Simulation summary

Ga2AlIn4P7 (Imm2) was studied in DFT-PBEsol, where its bulk modulus B_0 equals 74 GPa. MgAgGaSe3 (Cm) was studied in PET-MAD-S 1.6 (machine-learned potential), where its bulk modulus B_0 equals 50 GPa.